Simulation summary

r2SCAN+rVV10 gives KHg2AlSe4 (potassium mercury aluminum selenide) (#23) a hole effective mass along c of 0.96 m_e, a m_h* along b of 1.5 m_e and a m_h* along a of 1.6 m_e.
r2SCAN shifted to the HSE06 gap predicts that K2Rh3S4 (Fmmm) has a refractive index n_a at 589 nm of 3.29, an index of refraction for b-polarized light (589 nm) of 3.29 and a refractive index for 589 nm light polarised parallel to the c-axis of 2.54.
DFT (r2SCAN) gives MgPd2ZnAl2 intermetallic (#164) a real part of the relative permittivity at 633 nm of -6.9 and an imaginary part of the dielectric constant at a wavelength of 633 nm of 18.
DFT (r2SCAN) gives Ta15Ru intermetallic (#221) an unscreened plasma frequency of 6.58 eV, an RMS Fermi velocity of 5.17 ×10⁵ m/s and a λ × ρ_0 of 6.29 ×10⁻¹⁶ Ω m².